Computed values

Within r²SCAN, fluorite-type Sn2Pt (#225) is found to have an energy of formation of -0.44 eV/atom. RbLiZnO2 (rubidium lithium zinc oxide) (#12) was studied in GGA-PBEsol, where its bulk modulus equals 61 GPa. AgYSeTe (#166) was studied in GGA-PBEsol, where its volume equals 26.1 Å³/atom. Within r²SCAN, CoNiCuGa2 (P3m1) (remark: without LO-TO splitting) is found to have a top optical phonon of 299 cm-1.